Computed values

According to hybrid DFT (HSE06), the Sr_Ti defect in rutile TiO₂ (P4₂/mnm) has a zero-phonon line (ZPL) for electron capture at q = -1 of 2.90 eV, an E_rel (e⁻ capture at q = -1) of 1.39 eV, a ⟨ħω⟩ (e⁻ capture, initial q = -1) of 63 meV, a lower limit on the Huang–Rhys factor for electron capture by a center of charge -1 of 22.0, a classical electron capture barrier for charge state -1 of 0.41 eV and a luminescence band maximum for radiative capture of an electron by the defect with charge -1 of 1.51 eV.